First-principles data

B1 LaSe was studied in r²SCAN, where its density of states within about 0.2 eV of the Fermi level equals 0.600 states/eV per atom, its mean Fermi velocity equals 6.908 10⁵ m/s, its shear modulus (Hill average) equals 34.18 GPa, its Young's modulus (Hill average) equals 88.93 GPa, its elastic constant C11 equals 179.5 GPa and its elastic constant C12 equals 21.99 GPa.
NbO6Sr2W (No. 83) (P = 4 GPa) was studied in r²SCAN, where its density of states within about 0.2 eV of the Fermi level equals 0.237 states/eV per atom.
AsIZn2 (No. 156) was studied in GGA-PBEsol, where its density of states within about 0.2 eV of the Fermi level equals 0.153 states/eV per atom and its mean Fermi velocity equals 5.070 10⁵ m/s.
In experiments on Au (Fm-3m), the shear modulus is 28.5 GPa (fcc), the Young's modulus is 80 GPa, the C11 is 191 GPa (cubic, single crystal, 298 K, adiabatic) and the C12 is 161 GPa (single crystal, 298 K). Au (No. 225) was studied in revPBE, where its density of states within about 0.2 eV of the Fermi level equals 0.294 states/eV per atom, its mean Fermi velocity equals 13.26 10⁵ m/s, its shear modulus (Hill average) equals 16.66 GPa, its Young's modulus (Hill average) equals 47.88 GPa, its elastic constant C11 equals 140.1 GPa and its elastic constant C12 equals 120.0 GPa.